Crystal  System  Functional  Portion of the band attributable to the stated motion [%]
α-cristobalite SiO2(101) with 4.9 single silanols per nm²  band of the bend of OH bonded to Si (mixed with the motion of the slab's own bonds; the 2nd highest in wavenumber of 3 such; one mode per cell) at the reacting site before the step Hf-O-H* + ZrCl4 → Hf-O-ZrCl3* + HCl (earlier: HfCl4 binds at O-H and loses Cl as HCl, then H2O replaces the grafted group's Cl with OH, releasing HCl (three times)), 1.6 nm² cell  r²SCAN+rVV10  73